Computed values

With HISS, we obtain for bromine incorporated on the iodine sublattice in silver sulfoiodide (Ag3SI) [R3, no. 146] (substituted fraction x = 1/9) a calculated widest gap near the Fermi level of 2.064 eV and a calculated gap between filled and empty levels of 2.064 eV. In the lab, undoped Ag3SI (β, Pm-3m) shows an optical gap of 1.11 eV (298 K, annealed, photoacoustic spectroscopy).
With DFT (LDA), we obtain for the neutral oxygen interstitial in FH11Sc4 [Cm, no. 8] (supercell of 32 atoms) a calculated widest gap near the Fermi level of 0.219 eV and a calculated gap between filled and empty levels of 0.219 eV.
Calculations on neutral iron on the lanthanum site in FeLa2LiO6 [R-3, no. 148] (supercell of 40 atoms) with hybrid DFT (HSE06) (remark: not the ground state) yield a calculated widest gap near the Fermi level of 2.511 eV, a calculated gap between filled and empty levels of 2.511 eV, a net spin moment of the cell of 17 μB and a largest spin moment on one atom of 4.175 μB.
With DFT (r2SCAN), we obtain for BaCr2O8Tl2 [R-3m, no. 166] a calculated widest gap near the Fermi level of 2.738 eV and a calculated gap between filled and empty levels of 2.738 eV.